polar orthorhombic (Pca21) HfO2 with Gd on 6.25% of the cation sites and compensating vacancies on 1.56% of the O sites, (001) film at -1% biaxial strain, one quasi-random Hf30Gd2O63 cell, uniform polarization reversal with the polar and spacer layers swapping roles by r2SCAN (remark: the same calculation in r2SCAN+rVV10 missed its lab check; real films switch at far lower fields) -> intrinsic coercive field from the path's steepest slope (forward) 14.9 MV/cm, intrinsic coercive field from the path's steepest slope (backward) 9.7 MV/cm
wurtzite GaN alloyed with Mg and Si at 8.33% and 8.33% of the cation sites, respectively, ε = -2% (biaxial), (0001) film, Ga₄₀Mg₄Si₄N₄₈ SQS supercell, collective wurtzite-to-wurtzite inversion via the layered-hexagonal geometry by PBEsol (remark: the same calculation in r2SCAN+rVV10 missed its lab check; real films switch at far lower fields) -> intrinsic coercive field from the path's steepest slope (forward) 49.2 MV/cm, intrinsic coercive field from the path's steepest slope (backward) 49.0 MV/cm
polar orthorhombic HfO₂ (space group 29) with cation-site Nd at 6.25% and compensating O vacancies on 1.56% of the O sublattice, (001) layer under equibiaxial strain of 0%, one Hf₃₀Nd₂O₆₃ special quasi-random cell, domain-wall-free switching with interchange of spacer and polar sublayers by r2SCAN+rVV10 (remark: this method missed its lab check; real films switch at far lower fields) -> intrinsic coercive field from the path's steepest slope (forward) 16.6 MV/cm, intrinsic coercive field from the path's steepest slope (backward) 9.0 MV/cm
wurtzite AlN alloyed with Mg and Ge at 8.33% and 8.33% of the cation sites, respectively, 0 GPa, one Al₄₀Mg₄Ge₄N₄₈ quasirandom supercell, spatially uniform +P to −P switching through P6_3/mmc by LDA (remark: the same calculation in r2SCAN+rVV10 missed its lab check; real films switch at far lower fields) -> intrinsic coercive field from the path's steepest slope (forward) 27.6 MV/cm, intrinsic coercive field from the path's steepest slope (backward) 27.4 MV/cm
wurtzite AlN alloyed with Ca and Hf at 16.7% and 16.7% of the cation sites, respectively, ε = +2% (biaxial), (0001) film, Al₃₂Ca₈Hf₈N₄₈ SQS supercell, collective wurtzite-to-wurtzite inversion via the layered-hexagonal geometry by r2SCAN+rVV10 (remark: this method missed its lab check; real films switch at far lower fields) -> intrinsic coercive field from the path's steepest slope (forward) 20.5 MV/cm, intrinsic coercive field from the path's steepest slope (backward) 20.7 MV/cm
polar Pca2₁ ZrO₂ with cation-site fractions of 3.12% Al and 3.12% V, fully relaxed, one Zr₃₀AlVO₆₄ SQS, uniform switching through the tetragonal P4_2/nmc structure by LDA (remark: the same calculation in r2SCAN+rVV10 missed its lab check; real films switch at far lower fields) -> intrinsic coercive field from the path's steepest slope (forward) 10.9 MV/cm, intrinsic coercive field from the path's steepest slope (backward) 9.5 MV/cm
wurtzite ZnO with Si on 2.08% of the cation sites and compensating vacancies on 2.08% of the cation sites, stress-free, one quasi-random Zn46SiO48 cell, uniform polarization reversal through the layered hexagonal structure by r2SCAN (remark: the same calculation in r2SCAN+rVV10 missed its lab check; real films switch at far lower fields) -> intrinsic coercive field from the path's steepest slope (forward) 18.7 MV/cm, intrinsic coercive field from the path's steepest slope (backward) 18.9 MV/cm
polar orthorhombic (Pca21) ZrO2 with Ca on 3.12% of the cation sites and Nb on 6.25% of the cation sites, stress-free, one quasi-random Zr29Nb2CaO64 cell, uniform polarization reversal through the tetragonal structure by r2SCAN+rVV10 (remark: this method missed its lab check; real films switch at far lower fields) -> intrinsic coercive field from the path's steepest slope (forward) 10.2 MV/cm, intrinsic coercive field from the path's steepest slope (backward) 9.6 MV/cm
polar Pca2₁ HfO₂ with cation-site fractions of 6.25% Ba and 6.25% Mo, no applied stress, Hf₂₈Ba₂Mo₂O₆₄ quasirandom supercell (one configuration), homogeneous reversal via polar-spacer layer interchange by PBEsol (remark: the same calculation in r2SCAN+rVV10 missed its lab check; real films switch at far lower fields) -> intrinsic coercive field from the path's steepest slope (forward) 4.7 MV/cm, intrinsic coercive field from the path's steepest slope (backward) 8.9 MV/cm
polar orthorhombic (Pca21) Hf0.75Zr0.25O2 with Ba on 3.12% of the cation sites and compensating vacancies on 1.56% of the O sites, stress-free, one quasi-random Hf23Zr8BaO63 cell, uniform polarization reversal with the polar and spacer layers swapping roles by r2SCAN+rVV10 (remark: this method missed its lab check; another path to the same state is lower; real films switch at far lower fields) -> intrinsic coercive field from the path's steepest slope (forward) 15.7 MV/cm, intrinsic coercive field from the path's steepest slope (backward) 13.8 MV/cm
polar orthorhombic (Pca21) Hf0.75Zr0.25O2 with Ti on 3.12% of the cation sites, stress-free, one quasi-random Hf23Zr8TiO64 cell, uniform polarization reversal with the polar and spacer layers swapping roles by PBEsol (remark: the same calculation in r2SCAN+rVV10 missed its lab check; another path to the same state is lower; real films switch at far lower fields) -> intrinsic coercive field from the path's steepest slope (forward) 15.0 MV/cm, intrinsic coercive field from the path's steepest slope (backward) 15.5 MV/cm
wurtzite GaN with Be on 4.17% of the cation sites and Sn on 4.17% of the cation sites, stress-free, one quasi-random Ga44Be2Sn2N48 cell, uniform polarization reversal through the layered hexagonal structure by PBEsol (remark: the same calculation in r2SCAN+rVV10 missed its lab check; real films switch at far lower fields) -> intrinsic coercive field from the path's steepest slope (forward) 35.2 MV/cm, intrinsic coercive field from the path's steepest slope (backward) 35.3 MV/cm
Ce-alloyed polar Pca2₁ ZrO₂ with Ce on 12.5% of cation sites, (111) layer under equibiaxial strain of 0%, one Zr₂₈Ce₄O₆₄ special quasi-random cell, domain-wall-free switching with interchange of spacer and polar sublayers by r2SCAN (remark: the same calculation in r2SCAN+rVV10 missed its lab check; real films switch at far lower fields) -> intrinsic coercive field from the path's steepest slope (forward) 6.7 MV/cm, intrinsic coercive field from the path's steepest slope (backward) 5.7 MV/cm
ZrO₂ in space group Pca2₁ (No. 29), biaxial strain -1% in the (011) film plane, domain-wall-free polarization switching through the t-phase by r2SCAN (remark: the same calculation in r2SCAN+rVV10 missed its lab check; real films switch at far lower fields) -> intrinsic coercive field from the path's steepest slope (forward) 10.5 MV/cm, intrinsic coercive field from the path's steepest slope (backward) 10.2 MV/cm
polar Pca2₁ HfO₂ with cation-site fractions of 12.5% Sc and 6.25% W, fully relaxed, one Hf₂₆Sc₄W₂O₆₄ SQS, uniform switching through the tetragonal P4_2/nmc structure by PBEsol (remark: the same calculation in r2SCAN+rVV10 missed its lab check; the tetragonal structure is distorted; real films switch at far lower fields) -> intrinsic coercive field from the path's steepest slope (forward) 15.6 MV/cm, intrinsic coercive field from the path's steepest slope (backward) 13.5 MV/cm
wurtzite ZnO containing 16.7 at.% calcium relative to total cations, 0 GPa, one Zn₄₀Ca₈O₄₈ quasirandom supercell, spatially uniform +P to −P switching through P6_3/mmc by PBEsol (remark: the same calculation in r2SCAN+rVV10 missed its lab check; real films switch at far lower fields) -> intrinsic coercive field from the path's steepest slope (forward) 14.1 MV/cm, intrinsic coercive field from the path's steepest slope (backward) 14.2 MV/cm
polar orthorhombic HfO₂ (space group 29) with cation-site Sc at 6.25% and compensating O vacancies on 1.56% of the O sublattice, uniform switching through the tetragonal structure, (111) film, ε_biax = -1%, one quasirandom Hf₃₀Sc₂O₆₃ cell by r2SCAN+rVV10 (remark: this method missed its lab check; real films switch at far lower fields) -> intrinsic coercive field from the path's steepest slope (forward) 16.2 MV/cm, intrinsic coercive field from the path's steepest slope (backward) 14.4 MV/cm
wurtzite ZnS containing 50 at.% cadmium relative to total cations, 0 GPa, one Zn₂₄Cd₂₄S₄₈ quasirandom supercell, spatially uniform +P to −P switching through P6_3/mmc by r2SCAN (remark: the same calculation in r2SCAN+rVV10 missed its lab check; real films switch at far lower fields) -> intrinsic coercive field from the path's steepest slope (forward) 31.0 MV/cm, intrinsic coercive field from the path's steepest slope (backward) 31.1 MV/cm
wurtzite AlN with Mg on 8.33% of the cation sites and Zr on 8.33% of the cation sites, (0001) film at +2% biaxial strain, one quasi-random Al40Mg4Zr4N48 cell, uniform polarization reversal through the layered hexagonal structure by r2SCAN+rVV10 (remark: this method missed its lab check; real films switch at far lower fields) -> intrinsic coercive field from the path's steepest slope (forward) 20.6 MV/cm, intrinsic coercive field from the path's steepest slope (backward) 20.4 MV/cm
polar orthorhombic (Pca21) HfO2 with Y on 6.25% of the cation sites and Nb on 6.25% of the cation sites, (001) film at +2% biaxial strain, one quasi-random Hf28Y2Nb2O64 cell, uniform polarization reversal with oxygen crossing the cation planes, through Pbcm by PBEsol (remark: the same calculation in r2SCAN+rVV10 missed its lab check; real films switch at far lower fields) -> intrinsic coercive field from the path's steepest slope (forward) 16.8 MV/cm, intrinsic coercive field from the path's steepest slope (backward) 16.8 MV/cm
polar orthorhombic ZrO₂ (space group 29) with cation-site La at 6.25% and compensating O vacancies on 1.56% of the O sublattice, ε = -3% (biaxial), (111) film, Zr₃₀La₂O₆₃ SQS supercell, uniform P reversal, oxygen moving across the cation planes via a Pbcm structure by r2SCAN (remark: the same calculation in r2SCAN+rVV10 missed its lab check; real films switch at far lower fields) -> intrinsic coercive field from the path's steepest slope (forward) 12.3 MV/cm, intrinsic coercive field from the path's steepest slope (backward) 12.8 MV/cm
polar orthorhombic Hf₀.₅Zr₀.₅O₂ (space group 29) with cation-site Sr at 3.12% and compensating O vacancies on 1.56% of the O sublattice, ε = -2% (biaxial), (001) film, Zr₁₆Hf₁₅SrO₆₃ SQS supercell, uniform P reversal, oxygen moving across the cation planes via a Pbcm structure by r2SCAN (remark: the same calculation in r2SCAN+rVV10 missed its lab check; real films switch at far lower fields) -> intrinsic coercive field from the path's steepest slope (forward) 18.8 MV/cm, intrinsic coercive field from the path's steepest slope (backward) 20.1 MV/cm
polar Pca2₁ Hf₀.₅Zr₀.₅O₂ with cation-site fractions of 3.12% Ba and 6.25% Ta, cell relaxed to zero stress, single Zr₁₅Hf₁₄Ta₂BaO₆₄ SQS, all units switched together through Pbcm, oxygen penetrating the cation planes by r2SCAN (remark: the same calculation in r2SCAN+rVV10 missed its lab check; real films switch at far lower fields) -> intrinsic coercive field from the path's steepest slope (forward) 16.1 MV/cm, intrinsic coercive field from the path's steepest slope (backward) 17.2 MV/cm
wurtzite AlN alloyed with Be and Ti at 25% and 25% of the cation sites, respectively, 0 GPa, one Al₂₄Be₁₂Ti₁₂N₄₈ quasirandom supercell, spatially uniform +P to −P switching through P6_3/mmc by r2SCAN+rVV10 (remark: this method missed its lab check; real films switch at far lower fields) -> intrinsic coercive field from the path's steepest slope (forward) 12.2 MV/cm, intrinsic coercive field from the path's steepest slope (backward) 10.3 MV/cm